A15 trichromium silicide, -3% biaxial strain in (111), no Poisson relaxation by GGA-PBEsol → lowest optical phonon frequency at Γ (imaginary shown as negative) 232.4 cm-1